First-principles data

hydroxylated α-cristobalite SiO2(101) (single silanols, 4.9 OH/nm²), band of the antisymmetric Si-C stretch of CH3 bonded to Si (mixed with the rock of CH3 bonded to Si; 2 modes per cell) at the reacting site before the step O-SiMe3* + AlCl3 → O-AlCl2* + SiMe3Cl (earlier: SiMe3(NMe2) binds at O-H and loses NMe2 as HNMe2), 1.6 nm² supercell
functional: PBEsol
remark: such values missed their lab check in r2SCAN+rVV10; less sure, as it couples to atoms that were held
harmonic vibrational frequency (intensity-weighted average): 670 cm⁻¹